DFT results

Au₂Cu₃ (#139), pressure: 3 GPa
functional: r2SCAN-L
mean atomic volume: 14.0 Å³/atom

Ga₅NPAs₃ (#8)
functional: r2SCAN0+SOC
calculated bandgap: 1.53 eV